First-principles data

ZnO in the P63mc structure containing 5.9×10²⁰ lanthanum impurities per cubic centimeter on 1.39% of the zinc lattice positions, neutral dopants arranged periodically, fixed undoped r2SCAN cell, without spin-orbit interaction by TASK on r2SCAN geometries (remark: not checked against measurements) -> electron Fermi energy (E_F − E_c) with the donors replaced by host atoms and their electrons compensated by jellium 0.793 eV